Simulation summary

r²SCAN+rVV10 predicts that the etch step (*O)SiCl3 + HCl(g) + H2O(g) → *OH + H2O(g) + SiCl4(g) (HCl breaking the last Si-O back bond, with H2O as the proton's relay; once the site has reacted with 1 HCl) on hydroxylated α-quartz SiO2(0001) (9.7 geminal silanols/nm²) (1.44 nm² cell) (remark: not checked against measurements; a proton is already shared or passed in the adsorbed state) has a co-adsorption energy of both molecules before reaction (negative if bound) of -1.18 eV.
HSE06-D3(BJ)//r²SCAN+rVV10 gives the etch step (*Ge)(*GeH)2Ge(OH) + H2O(g) + NH3(g) → (*Ge)(*GeH)Ge(OH)2 + *GeH2 + NH3(g) (H2O breaking the Ge-Ge chain bond, with NH3 as the proton's relay) on H-terminated Ge(110) (one H per surface Ge atom) (1.36 nm² cell) (remark: not checked against measurements) a co-adsorption energy of both molecules before reaction (negative if bound) of -0.84 eV, a reaction energy (from the separated reactants to the separated products) of 1.03 eV, a reaction energy (from the separated reactants to the adsorbed products, before desorption) of 0.82 eV and a desorption energy of the gaseous product of 0.21 eV.
r²SCAN+rVV10 gives the etch step (*N)3SiF + HF(g) + NH3(g) → (*N)2SiF2 + *NH + NH3(g) (HF breaking the Si-N back bond, with NH3 as the proton's relay) on a-Si3N4 slab carrying 4.3 F and 4.3 NH per nm² of surface (at the Si that starts bonded to F at 1.58, N at 1.73, N at 1.77 and N at 1.80 Å, whose 1.80 Å bond breaks, 1.16 nm² cell) (remark: not checked against measurements; one patch of a glass that a learned potential made; one site of one small amorphous model; the surface is metastable, as it has a lower form) a co-adsorption energy of both molecules before reaction (negative if bound) of -1.42 eV.